Computed values

* gas-phase dissociative ionization e⁻ + MoO2(NH2)(iPr-amd) → MoO(NH2)(iPr-amd) + O⁺ + 2 e⁻, iPr-amd: N,N'-diisopropylacetamidinato: r2SCAN-D4//ωB97X-D3(BJ) (remark: not checked against measurements) thermodynamic threshold (T = 0 K) 19.88 eV
* monoclinic zirconia, N(O)-Ta(Zr) pair, global-minimum configuration found for each charge state: HSE06 (remark: the supercell may bias an open shell's anisotropy; not checked against measurements) E_f(strained) − E_f(unstrained) for q = -1 at EF = E_VBM, hydrostatic ΔV/V0 = -1.5% 8 meV, E_f(strained) − E_f(unstrained) for q = -1 at EF = E_VBM, hydrostatic ΔV/V0 = +1.5% 21 meV, strain-induced shift in formation energy under -2% in-plane biaxial strain on (001), q = -1, EF = E_VBM 45 meV, strain-induced shift in formation energy under +2% in-plane biaxial strain on (001), q = -1, EF = E_VBM 17 meV, ΔE^f (q = -1, EF = Ev, σ ∥ [100], ε = -1%) 36 meV, ΔE^f (q = -1, EF = Ev, σ ∥ [100], ε = +1%) -28 meV
* wurtzite AlN in P63mc, interstitial N next to interstitial N, charge +1, C1 symmetry, atom: the other of the defect's two N, with 2 N and 2 Al as neighbours: r2SCAN maximum eigenvalue of the atom's 3×3 on-site Hessian block (all other atoms frozen) 61.2 eV/Å², on-site force constant along the intermediate principal axis (all other atoms fixed) 37.1 eV/Å², on-site force constant along the softest direction (all other atoms fixed) 5.17 eV/Å²
* pristine anatase TiO2(101), C atom (bonded to H and 2 C, and to Ti of the surface; one of 2 alike) of intact adsorbed MgCp2, adsorption density 0.86 nm⁻²: PBEsol ΔSCF on r2SCAN+rVV10 geometries (remark: not checked against measurements; partly dissociated, with a bond stretched by over 18%) C 1s binding energy minus that of C bonded to H, 2 C and Mg in gaseous MgCp2 -1.34 eV
* Ta2AlC in P63/mmc, Ir migration by the interstitial mechanism: r2SCAN Ir magnetic moment at the saddle point 0 μ_B, saddle-point relaxation volume 14.0 Å³, d_min(Ir-Al) at the TS 2.31 Å, d_min(Ir-Ta) at the TS 2.55 Å
* an O vacancy near the interface of amorphous HfO2 on amorphous InGa3Zn2O8, 2.0 Å into the amorphous HfO2 from interface 1: HISS (remark: one site in one model; one charge is only metastable; includes a wider rearrangement of the stack; a lower structure may be missing; the same calculation in HSE06 missed its lab check) (+2/+1) charge transition level above the VBM of amorphous InGa3Zn2O8 7.10 eV, (+2/0) charge transition level above the VBM of amorphous InGa3Zn2O8 5.95 eV
* Mo(PhEt)2 adsorbed on Mo(111), PhEt: ethylbenzene: r2SCAN+rVV10//rev-vdW-DF2 (remark: the same calculation in rev-vdW-DF2 missed its lab check; an adsorbate's ring lies on the surface, and has nearly left its metal; some starts fell apart, so it may be short-lived) adsorbate binding energy (negative = attractive) -3.02 eV
* Ag-doped Σ9 (221)[1-10] symmetric tilt grain boundary of fcc Rh, solute coverage of one atom per 0.87 nm²: PBEsol (remark: only its sign in r2SCAN was checked against measurements) effect of solute on work of separation, per solute atom, Rice-Wang (positive = cohesion-enhancing, negative = embrittling), without solute rearrangement to other surface sites -0.65 eV
* Si3H8* → SiH3SiH2SiH2* + H* on the Si-terminated tetragonal MoSi2(112) surface with 2.4 (CH3)3CN/nm² preadsorbed, 1.65 nm² surface supercell: optB88-vdW//rev-vdW-DF2 (remark: not checked against measurements) energy change of the surface reaction, each species adsorbed on its own -0.76 eV
* amorphous 3:1:1 indium-gallium-zinc oxide, O atom (bonded to 2 In, 1 Ga and 1 Zn; 2.35 Å from the defect) at an O vacancy holding one H (charge -1; as H on metal; the missing O was bonded to 3 In and 1 Ga; nearest metals Ga at 1.6 Å, In at 1.8 Å, In at 2.3 Å, In at 2.7 Å and In at 3.4 Å): LAK on r2SCAN geometries (remark: such values missed their lab check; a learned potential made the glass; metals trap two of the electrons, and in HSE06 such forms are almost never as stable as charge +1) ¹⁷O C_Q 1.48 MHz
* interstitial H near the interface of SiO2 on relaxed Si0.25Ge0.75(001), 5.7 Å inside a-SiO2 from interface 2, coordinated by 1 O (q = +1) or 1 Si (q = -1): TASK (remark: one site in one model; a metastable level in HSE06; the same calculation in HSE06 missed its lab check) thermodynamic charge transition level ε(+1/0) referenced to the Si0.25Ge0.75 valence band maximum 0.42 eV
* tetragonal strontium titanate, Os(Ti) center, charge 0, spin 1, about C1 symmetry, nucleus: O with 1 Ti at 1.89 Å, 1 Os at 2.00 Å and 2 Sr at 2.69 to 2.70 Å, 2.0 Å from the atom with the most spin: HSE06 (remark: some of the distortion may be the host's own) isotropic ¹⁷O hyperfine constant A_iso 0.07 MHz, anisotropic part b of the ¹⁷O hyperfine interaction (A∥ = a_iso + 2b) -2.78 MHz, nuclear quadrupole coupling constant of ¹⁷O -3.64 MHz, quadrupole asymmetry parameter 0.16, Voronoi spin population of the atom 0.046 electrons, atomic p spin population ρp (PAW sphere) 0.023 electrons